Simulation summary

monoclinic Rh2Cu5 (space group C2/c, no. 15), (110) face, 8.3 Å thin film
functional: mBEEF
remark: doubtful: it includes the strain energy of another functional's geometry
surface energy: 1.73 J/m²

trigonal MgYAlGe2 (space group P3m1, no. 156), point defect Li_{Mg}, 25% Li doping
functional: r²SCAN
density of states within about 0.4 eV of the Fermi level: 0.191 states/eV per atom

rhombohedral PtPd3Ga4 (space group R3, no. 146), point defect Va_{Pt}^0, 32-atom supercell
functional: r²SCAN
mean outward shift of the defect site's first shell of neighbours: -0.056 Å
largest shift of a host atom: 0.148 Å

Y3Zr3TaN8 (space group R-3m), neutral Y-on-Zr antisite, 30-atom cell, from the pure elements
functional: PET-OMAD-S (machine-learned potential)
formation energy: 0.55 eV

monoclinic BaPb2Ti3O9 (space group Pm, no. 6), point defect Va_{O}^0 (site 4 of 9), 30-atom supercell
functional: HSE06
computed widest gap near the Fermi level: 2.444 eV
computed gap between filled and empty levels: 0.617 eV
net spin moment of the cell: 0.000 μB
largest spin moment on one atom: 0.460 μB

tetragonal BaAuIn2Si (space group I4mm, no. 107)
functional: PBEsol
volume: 24.4 Å³ per atom

monoclinic ordered Si0.5Ge0.5 (space group C2/m, no. 12), (001) face, d_slab = 6.7 Å, hydrogen termination
functional: HSE06@PBE
remark: doubtful: the cell's symmetry or starting geometry may have kept it from a lower structure
computed band gap: 2.40 eV
measured: Si0.5Ge0.5 (alloy, amorphous): optical gap 1.43 eV (film, hydrogenated a-Si,Ge:H, about 50 at.% Ge, magnetron sputtered, Tauc plot)

orthorhombic Ti2PtSiGe (space group Pmc21, no. 26)
functional: r²SCAN
formation energy: -0.82 eV per atom

ZrIrNiAl (space group F-43m), Zn substituting for Al, 1 in 8
functional: PBEsol
substitution energy: 0.83 eV

Ba3InSe4Br (space group Fmmm)
functional: r²SCAN
lattice constant a: 12.37 Å
lattice constant b: 12.37 Å
lattice constant c: 15.07 Å

Cu4InSn2Bi (space group Pmm2)
functional: LDA
density of states within about 0.4 eV of the Fermi level: 0.342 states/eV per atom

ZrSeTe, ultrathin sheet
functional: PBEsol
remark: doubtful: the k-points may have missed a band edge, or a crossing of bands
work function: 5.00 eV

Sb2Se2Te (space group R3m), Ge substituting for Se (6-fold site), 1 in 14
functional: PET-OMat-S (machine-learned potential)
remark: doubtful: it includes the strain energy of another functional's geometry
substitution energy: 1.69 eV

monoclinic Hf3S2SeTe3 (space group Cm, no. 8), ultrathin sheet, 1 monolayer
functional: r2SCAN+D3(BJ)-ATM
cleavage energy: 0.25 J/m²

tetragonal CdZnSSe (space group P-4m2, no. 115), point defect Te_{S}, 1 out of 8
functional: r²SCAN
substitution energy: 0.86 eV

trigonal Ge2Si (space group P-3m1, no. 164), point defect C_{Si} (next to 3 Ge and 1 Si), 1 out of 12
functional: revTPSS
computed gap between filled and empty levels: 0.000 eV